Calculated properties

| Crystal | Symmetry | Case | Functional | Remark | Result | experiment |
|---|---|---|---|---|---|---|
| chalcopyrite zinc tin phosphide | I-42d, #122 | titanium-for-tin substitution, 1 out of 10 | HSE06 | - | computed largest eigenvalue gap in the neighborhood of the Fermi level 1.635 eV; computed HOMO-LUMO gap 1.635 eV | ZnSnP2 (chalcopyrite, I-42d): band gap 1.45 eV (300 K, direct, undoped) |
| PbCdSeTe | P1 | neutral Te interstitial, 36-atom cell | r2SCAN50 | - | computed largest eigenvalue gap in the neighborhood of the Fermi level 2.915 eV; computed HOMO-LUMO gap 2.915 eV | - |
| CuC4N2H4Cl2 | - | Zn substituting for Cu in a sheet, 1 in 4 | HSE06 | - | computed largest eigenvalue gap in the neighborhood of the Fermi level 3.120 eV; computed HOMO-LUMO gap 3.120 eV | - |
| Cd₅ZnS₃Te₃ | Cm, #8 | gallium-for-cadmium substitution (site 2 of 5), 1 out of 15 | rev-vdW-DF2 | - | computed largest eigenvalue gap in the neighborhood of the Fermi level 0.270 eV; computed HOMO-LUMO gap 0.000 eV | - |
| ordered Mg₀.₈₇₅Zn₀.₁₂₅O | Pmmm, #47 | nitrogen-for-oxygen substitution (site 1 of 4), 1 out of 16 | HSE06 | doubtful: the run may have ended in a false, metastable or unconverged electronic or spin state | computed largest eigenvalue gap in the neighborhood of the Fermi level 3.562 eV; computed HOMO-LUMO gap 0.075 eV; largest local magnetic moment (spin contribution) 0.541 μ_B | - |
| SnSi7C8 | Fmm2 | In substituting for Si (site 1 of 3), 1 in 14 | TPSS | - | computed largest eigenvalue gap in the neighborhood of the Fermi level 0.640 eV; computed HOMO-LUMO gap 0.000 eV | - |
| Sr₂AsCl | R-3m, #166 | neutral arsenic self-interstitial, supercell of 28 atoms | LDA | - | computed largest eigenvalue gap in the neighborhood of the Fermi level 1.247 eV; computed HOMO-LUMO gap 0.000 eV | - |
| Cu₂HgSiS₄ | Pmn2₁, #31 | gold-for-silicon substitution, 1 out of 4 | HSE06 | - | computed largest eigenvalue gap in the neighborhood of the Fermi level 1.074 eV | - |
| ordered AlP₀.₇₅As₀.₁₂₅Sb₀.₁₂₅ | Amm2, #38 | - | HSE06 | - | computed largest eigenvalue gap in the neighborhood of the Fermi level 1.554 eV; computed HOMO-LUMO gap 1.554 eV | - |
| Be₃ZnS₂Se₂ | Cmm2, #35 | - | GW (G0W0 from HSE06) | - | computed largest eigenvalue gap in the neighborhood of the Fermi level 3.817 eV; computed HOMO-LUMO gap 3.817 eV | - |
| Sc6ZnGeN8 | P-42m | neutral Zn-on-Sc antisite (site 3 of 3), 32-atom cell | HSE06 | doubtful: the k-mesh, or the interpolation on it, may be too coarse | computed largest eigenvalue gap in the neighborhood of the Fermi level 1.673 eV; total spin moment per cell 1 μ_B; largest local magnetic moment (spin contribution) 0.179 μ_B | - |
| baddeleyite titania | - | tin-for-titanium substitution, 1 out of 8 | r2SCAN | - | computed largest eigenvalue gap in the neighborhood of the Fermi level 2.799 eV; computed HOMO-LUMO gap 2.799 eV | undoped TiO2 (phase not stated): band gap 3.05 eV (above 800 K) |
| BaSrBiSbO₆ | R3, #146 | lead-for-bismuth substitution, 1 out of 4 | TM | - | computed largest eigenvalue gap in the neighborhood of the Fermi level 1.429 eV; computed HOMO-LUMO gap 0.000 eV | - |
| NaLaNiWO₆ | P2₁/m, #11 | calcium-for-sodium substitution, 1 out of 4 | PBEsol | - | computed largest eigenvalue gap in the neighborhood of the Fermi level 0.839 eV; computed HOMO-LUMO gap 0.000 eV | - |
| K2TiWN4 | I-4 | neutral N vacancy, 40-atom cell | DD-RSH-CAM | - | computed largest eigenvalue gap in the neighborhood of the Fermi level 2.091 eV; computed HOMO-LUMO gap 0.938 eV; total spin moment per cell 1 μ_B; largest local magnetic moment (spin contribution) 0.237 μ_B | - |
| HfSnGe₂O₈ | Imm2, #44 | neutral tin-on-germanium antisite (site 1 of 2), supercell of 36 atoms | MS-PBEl | - | computed largest eigenvalue gap in the neighborhood of the Fermi level 2.264 eV; computed HOMO-LUMO gap 2.264 eV | - |